Computed values

crystal & method & remark & result \\
\hline
the (31-42) twin boundary in WC-type TaN & r2SCAN meta-GGA & a lower structure may exist & min. N-N interatomic distance, d$_{min}$ 2.68 Å; minimum N-Ta internuclear distance 1.94 Å; min. Ta-Ta interatomic distance, d$_{min}$ 2.68 Å \\
Σ7 (321)[-111] symmetric tilt grain boundary in rock-salt TiN & r2SCAN meta-GGA & - & min. N-N interatomic distance, d$_{min}$ 2.45 Å; minimum N-Ti internuclear distance 1.96 Å; min. Ti-Ti interatomic distance, d$_{min}$ 2.52 Å \\